Simulation summary

Compound  Symmetry  System  Method  Remark  Result  experimental value
NaK₂Br₃ (sodium potassium bromide)  I4/mmm, no. 139  -  r²SCAN  -  hole effective mass (harmonic mean over directions) 1.501 mₑ  -
In2Ga2SeS2Te  Cm  -  HSE06+D3(BJ)  -  hole effective mass (harmonic mean over directions) 0.290 mₑ; VRH shear modulus G 20.56 GPa; VRH Young's modulus 51.65 GPa; highest zone-center phonon frequency of the computed cell 336.9 1/cm; energy relative to the composition-weighted average of In₂Ga₂Se₃Te and In₂Ga₂S₃Te in their Cm forms -0.541 meV per atom; ν_H 0.256  -
SrBiBO4  C2/m  -  r2SCAN+D3(BJ)-ATM  doubtful  hole effective mass (harmonic mean over directions) 4.626 mₑ  -
Be4Zn3CdSe8  P1  -  r²SCAN  -  hole effective mass (harmonic mean over directions) 0.434 mₑ; highest zone-center phonon frequency of the computed cell 513.8 1/cm; energy relative to the composition-weighted average of BeZnSe₂ and BeCdSe₂ in their Pna21 forms 6.543 meV per atom  -
GaAlSb2  Pmm2  -  PBEsol  -  hole effective mass (harmonic mean over directions) 0.096 mₑ; VRH shear modulus G 30.04 GPa; VRH Young's modulus 75.80 GPa; ν_H 0.262; empirical-model Hv 4.537 GPa  Al0.5Ga0.5Sb (alloy, F-43m): Knoop hardness 335 kgf/mm², or 3.29 GPa (polycrystal)
Rb₂NaRhI₆ (rubidium sodium rhodium iodide)  P3̄m1, no. 164  -  PBEsol  -  hole effective mass (harmonic mean over directions) 0.988 mₑ; VRH shear modulus G 3.79 GPa; VRH Young's modulus 9.81 GPa; C11 20.40 GPa; C12 6.78 GPa; C13 1.99 GPa  -
K₂TeS₂  Cmc2₁, no. 36  -  LDA  -  hole effective mass (harmonic mean over directions) 0.380 mₑ  -
CdHgZn3Te5  R3m  -  r²SCAN  -  hole effective mass (harmonic mean over directions) 0.212 mₑ  -
LaGaOSe₂  Pbcm, no. 57  -  PBEsol  doubtful  hole effective mass (harmonic mean over directions) 0.440 mₑ  -
ordered In₀.₂₅Ga₀.₂₅Al₀.₅Sb  P4̄m2, no. 115  -  TASK  -  hole effective mass (harmonic mean over directions) 0.161 mₑ  -
RbNa2CuO2  I4/mmm  -  GAM  doubtful: it relaxed to a cell whose proportions differ from the given one's by over 8%  hole effective mass (harmonic mean over directions) 2.868 mₑ; C11 60.62 GPa; C12 20.56 GPa; C13 29.72 GPa; C33 46.08 GPa  -
ordered Cs₀.₅K₀.₅HBr₂  I422, no. 97  -  LDA  -  hole effective mass (harmonic mean over directions) 0.885 mₑ; VRH shear modulus G 5.46 GPa; VRH Young's modulus 14.80 GPa; C11 24.59 GPa; C12 20.09 GPa  -
LiSrTlCl₆ (lithium strontium thallium chloride)  P312, no. 149  -  r²SCAN  -  hole effective mass (harmonic mean over directions) 1.497 mₑ  -
Rb2KI3  P-3m1  -  r²SCAN  -  hole effective mass (harmonic mean over directions) 1.187 mₑ  -
ordered KSe₀.₇₅S₀.₂₅  P3m1, no. 156  -  r2SCAN+D3(BJ)  -  hole effective mass (harmonic mean over directions) 0.953 mₑ; highest zone-center phonon frequency of the computed cell 359.5 1/cm; energy relative to the composition-weighted average of KS and KSe in their P63/mmc forms 4.914 meV per atom  -
KAlS₂ (potassium aluminum sulfide)  C2/c, no. 15  -  LDA  -  hole effective mass (harmonic mean over directions) 2.180 mₑ  -
ordered Sr₀.₅Ca₀.₅SnTeS  P2/m, no. 10  -  HSE06  -  hole effective mass (harmonic mean over directions) 0.307 mₑ  -
MgZnO2  R3m  +1% biaxial strain in the (0001) plane  WC  doubtful  hole effective mass (harmonic mean over directions) 0.686 mₑ  -
ordered Cd₀.₇₅Hg₀.₂₅S₀.₂₅Se₀.₇₅  Pm, no. 6  -  HISS  -  hole effective mass (harmonic mean over directions) 0.311 mₑ; energy relative to the composition-weighted average of Cd₄SSe₃ and Hg₄SSe₃ in their Pm forms 5.888 meV per atom  -
LiBS₂ (lithium metathioborate)  I4̄2d, no. 122  -  vdW-DF2  -  hole effective mass (harmonic mean over directions) 0.534 mₑ; VRH shear modulus G 40.83 GPa; VRH Young's modulus 102.2 GPa; C11 124.4 GPa; C12 28.12 GPa  -
ordered Mg₀.₅Zn₀.₅Ge₀.₅Si₀.₅P₂  I4̄, no. 82  -  r²SCAN  -  hole effective mass (harmonic mean over directions) 0.342 mₑ; highest zone-center phonon frequency of the computed cell 460.8 1/cm; energy relative to the composition-weighted average of Zn₂GeSiP₄ and Mg₂GeSiP₄ in their I4̄ forms 17.25 meV per atom  -
MgSb₂F₁₂ (magnesium hexafluoroantimonate)  P1̄, no. 2  -  HSE06+D3(BJ)  doubtful  hole effective mass (harmonic mean over directions) 8.629 mₑ  -
Ra₂SrHf₂O₇ (radium strontium hafnium oxide)  I4/mmm, no. 139  -  PBEsol  doubtful: two programs disagree under PBEsol  hole effective mass (harmonic mean over directions) 1.324 mₑ  -
NaCuF2  R-3m  -  r²SCAN  doubtful  hole effective mass (harmonic mean over directions) 7.253 mₑ  -
CdZn2SeTe2  I-4m2  -  r²SCAN  -  hole effective mass (harmonic mean over directions) 0.231 mₑ  -
Mg₂CdSe₂Te  Cmc2₁, no. 36  -  r2SCAN+D3(BJ)  -  hole effective mass (harmonic mean over directions) 0.556 mₑ  -
MgCdHgSe₃ (magnesium cadmium mercury selenide)  P4̄m2, no. 115  -  TASK  -  hole effective mass (harmonic mean over directions) 0.447 mₑ  -
PbMg₃TeSSe₂  Cm, no. 8  -  WC  -  hole effective mass (harmonic mean over directions) 0.651 mₑ  -
HfGeO₄ (hafnium germanate)  C2/m, no. 12  -  TM  -  hole effective mass (harmonic mean over directions) 2.316 mₑ  -
Sc₆YBiO₁₂ (scandium yttrium bismuth oxide)  R3̄, no. 148  -  PBEsol  -  hole effective mass (harmonic mean over directions) 1.874 mₑ; VRH shear modulus G 63.62 GPa; VRH Young's modulus 167.9 GPa; C11 237.6 GPa; C12 101.5 GPa  -
CsZnBiBr6  P312  -  PBEsol  doubtful: two programs disagree under PBEsol  hole effective mass (harmonic mean over directions) 5.806 mₑ  -
ordered Cd₀.₈Zn₀.₂Se  I4̄m2, no. 119  -  N12  -  hole effective mass (harmonic mean over directions) 0.175 mₑ  -